Calculated properties

diamond cubic Si, Ta substitutional, neutral charge state, 1 unpaired electron, defect concentration 1 × 10²⁰ cm⁻³; HSE06 (partly with r2SCAN force constants) + T-matrix and Boltzmann transport (remark: the same calculation in r2SCAN missed its lab check; leaves out scattering by the defect's spin or reorientation; rough, as its electronic state depends on the k-points); mean rate of pure mass-difference scattering of phonons by defects at 1 THz 1.0 ns⁻¹; mean rate of pure mass-difference scattering of phonons by defects at 1.5 THz 8.8 ns⁻¹; mean rate of pure mass-difference scattering of phonons by defects at 2 THz 86 ns⁻¹; mean rate of pure mass-difference scattering of phonons by defects at 3 THz 180 ns⁻¹; mean rate of pure mass-difference scattering of phonons by defects at 4 THz 78 ns⁻¹; mean rate of pure mass-difference scattering of phonons by defects at 6 THz 72 ns⁻¹
amorphous oxide of In and Zn in the atomic ratio 1:2, O atom (bonded to 4 In; 3.32 Å from the defect) at an O vacancy (charge +2; the missing O was bonded to 3 In and 1 Zn; nearest metals In at 2.3 Å, Zn at 2.5 Å, In at 2.7 Å, In at 3.2 Å and In at 3.3 Å); r²SCAN (remark: not checked against measurements; a learned potential made the glass; without the cell's charged background, about 0.2 eV higher per unit of positive charge; with the core hole its sign may differ); initial-state O 1s binding energy relative to the average for oxygen in the defect-free film -0.03 eV; O 1s binding energy shift without final-state effects, relative to the same atom in the absence of the defect 0.41 eV
gaseous InMe3(OH2), name: aquatrimethylindium; ωB97X-D3(BJ); zero-point energy E$_{ZP}$ 3.532 eV
w-AlN, C incorporated on the Al sublattice, net charge -1 e; r²SCAN; average net Bader charge of 2 aluminum atoms at a distance of 3.2 Å from the defect centre 2.40 e; Bader charge of one N atom 3.5 Å from the defect center -2.40 e; Bader charge of one Al atom 3.9 Å from the defect center 2.40 e; average net Bader charge of 2 aluminum atoms at a distance of 4.0 Å from the defect centre 2.40 e; Bader charge of one N atom 5.2 Å from the defect center -2.40 e
the gas-phase dissociative electron attachment e⁻ + RuHF2 → RuHF + F⁻; PBE0-D3(BJ)//ωB97X-D3(BJ) (remark: not checked against measurements; a ground state's spin is unsure); thermochemical reaction threshold ΔE(0 K) 1.53 eV
gaseous ZrCp(NMe2)3⁻, doublet, anion of: (cyclopentadienyl)tris(dimethylamido)zirconium; ωB97X-D3(BJ) (remark: the ion is at best metastable); Hirshfeld charge q(Zr) 0.51 e; total Hirshfeld charge of the cyclopentadienyl group -0.38 e; Hirshfeld charge on each NMe2 ligand -0.38 e; Hirshfeld N$_{α}$ − N$_{β}$ for the Zr atom 0.66; Cp spin population (Hirshfeld) 0.19; net Hirshfeld spin per N(CH3)2 fragment 0.06
Mo (Im-3m), free-standing 3 nm thick (100) film, 19 atomic layers; r²SCAN (remark: this method missed its lab check on elements' work functions); work function Φ 3.73 eV
an adlayer of SiCl on Ni/Si-terminated NiSi(111), 1.16 nm² cell; RPBE//rev-vdW-DF2 (remark: not checked against measurements; the surface itself rearranges; at best metastable in rev-vdW-DF2); adlayer formation energy per adsorbate at 11.2 nm⁻², from SiH$_{4}$(g), HCl(g) and H$_{2}$(g) -0.01 eV
methylated amorphous SiO$_{2}$ with 2.8 Si-CH$_{3}$/nm² and 1.4 OH/nm² (model of SiOCH), reaction O-H* + EtI → O-C2H5* + HI (EtI = iodoethane), simulation cell cross-section 1.45 nm²; rev-vdW-DF2//r2SCAN+rVV10 (remark: r2SCAN+rVV10 missed its lab check on barriers; one patch of a glass that a learned potential made; the slab may have a lower form); barrier height measured from the adsorbed state 2.01 eV; apparent activation energy relative to the separated reactants 1.48 eV
formation of [As(C$_{2}$H$_{3}$O$_{2}$)(OH)$_{2}$] and H$_{2}$O from [As(OH)$_{3}$] and C$_{2}$H$_{4}$O$_{2}$ in aqueous solution, ligand, in any protonation state: acetate; ωB97M-V/SMD//B3LYP-D4 with no outer waters (remark: not checked against measurements, and ωB97M-V/SMD's mean absolute error on binding constants is 8.1 log units); decimal logarithm of the equilibrium constant K at 25 °C -2.8; ΔG° of reaction at 25 °C 16.2 kJ/mol
hydroxylated monoclinic ZrO2(-111), with 4.5 bridging OH per nm², reaction C6H11O* + H* → C6H12O at a full inhibitor layer of 3-hexyne (bound by hexyne + H* → C6H11*; 3.0 per nm²), 1.33 nm² cell; rev-vdW-DF2//r2SCAN+rVV10 (remark: r2SCAN+rVV10 missed its lab check on layers' densities and losses); reaction barrier 1.11 eV; energy change of reaction, with the products still adsorbed 0.97 eV; ΔE$_{rxn}$ to the separated products 1.99 eV; gaseous product desorption energy 1.02 eV
gas-phase reaction Ta(NMe2)5 → Ta(NMe2)4 + NMe2; PBE0-D3(BJ) (remark: not checked against measurements); bond dissociation energy at 298 K (as an enthalpy) 266.2 kJ/mol; ΔS$_{rxn}$ at 298 K and 1 bar 228 J/(mol K)
freestanding (110) film of cubic-phase CeO$_{2}$ (fluorite, space group Fm-3m) with a thickness of 8 cation layers, bare slab, in-plane cell relaxed, areas from the unrelaxed cell; one-shot HSE06 on r2SCAN+rVV10 orbitals and geometries (remark: this method missed its lab check; the k-mesh can miss a band edge); ionisation energy I from bulk E$_{v}$ (mean of top and bottom faces) 6.06 eV
the gas-phase dissociative electron attachment e⁻ + InMe(SMe) → InMe + SMe⁻; ωB97M-V//ωB97X-D3(BJ) (remark: not checked against measurements); thermochemical reaction threshold ΔE(0 K) -0.25 eV
clean Si(001)-2×1, reaction SiHCl3(g) → SiCl3* + H* (dissociative adsorption; SiCl3 goes to the Ge atom and H to the Si atom) at neighbouring atoms of two dimers in one row (bare Si and bare Ge), 2.36 nm² cell; RPBE//r2SCAN+rVV10 (remark: not checked against measurements); pre-reaction adsorption energy, negative when bound 0.21 eV
β-Si3N4 (P63/m), N on Si's site, net spin 0 μB at charge -3 and 1 μB at charge -4, in a metastable form at charge -3; DD-r2SCAN (remark: a lower electronic state was found; one charge is never the lowest (negative U); the same atoms are lower as another defect; an unsure charge correction; such values missed their lab check); E$_{opt}$ (vertical), electron photoionization to the conduction band from charge -4 3.71 eV; vertical emission energy for radiative capture of a hole by the defect in charge state -4 3.24 eV